DFT results

We ran r²SCAN+rVV10 with HSE06 band edges on the hexagonal C(0001)/orthorhombic Ag2BaSnSe4(010) interface (remark: this method failed a lab check: a barrier's change between two metals on one substrate) and found that its Schottky barrier height for electrons is 0.129 eV and its Schottky barrier height for holes is 0.744 eV.
When the hexagonal Ti2AlC(0001)/trigonal BaSb2O6(10-11) interface is calculated with r²SCAN+rVV10 with HSE06 band edges (remark: this method failed a lab check: a barrier's change between two metals on one substrate), the Schottky barrier height for electrons is 0.714 eV and the Schottky barrier height for holes is 4.15 eV.